PBE+U run on tetragonal EuSrS2 (space group P4/mmm) finished: magnetic moment per atom = 1.75 μB per atom
LDA run on Hf2VS6, sheet finished: magnetic moment per atom = 0.11 μB per atom
GGA-PBEsol run on MnFe7 (space group Cmmm), +1% biaxial strain in the (010) plane, other dimensions held finished: magnetic moment per atom = 1.98 μB per atom
LDA run on tetragonal AlCoNi (space group I4mm) finished: magnetic moment per atom = 0.17 μB per atom
GGA-PBE run on Mn2PAs (space group Pmc21), +0.75% biaxial strain in the (001) plane finished: magnetic moment per atom = 0.78 μB per atom
GGA-PBE run on Ni (space group Fm-3m), -2.25% uniaxial strain along [110], other dimensions held finished: magnetic moment per atom = 0.67 μB per atom [experimental value: unstrained Ni (Fm-3m): saturation moment per atom = 0.606 μB (extrapolated to 0 K)]
GGA-PBE run on trigonal Ru6Rh7Co (space group P3m1) finished: magnetic moment per atom = 0.11 μB per atom
PBE+U run on monoclinic VBi2CrO6 (space group C2/c) finished: magnetic moment per atom = 0.50 μB per atom
r²SCAN run on rhombohedral ZrMoMn2Ru4 (space group R-3m), (0001)-plane biaxial strain: +1.5% finished: magnetic moment per atom = 1.04 μB per atom
AM05 run on monoclinic FeTaO4 (space group P2_1/c) finished: magnetic moment per atom = 0.00 μB per atom
GGA-PBE run on tetragonal BiFeO3 (remark: not the ground state) finished: magnetic moment per atom = 1.00 μB per atom [experimental value: BiFeO3 (perovskite): saturation moment per atom = 0.01 μB (in a saturating field, 5 K, weak ferromagnetism of canted antiferromagnet, epitaxial film, SQUID magnetometry)]
GGA-PBE run on trigonal ScAu2MnO4 (space group P-3m1) finished: magnetic moment per atom = 0.50 μB per atom